First-principles data

At the r²SCAN+U level, GaTi7F24 (space group #2) shows a theoretical density of 3.32 g/cm^3 and an E_compound − E_competing phases of 1 meV atom⁻¹.
According to r2SCAN, PtBi3 (space group #204) has a theoretical density of 11.24 g/cm^3, an E_compound − E_competing phases of 42 meV atom⁻¹, an E_coh per atom of 3.30 eV per atom and a total DOS at the Fermi energy of 0.54 per eV per atom.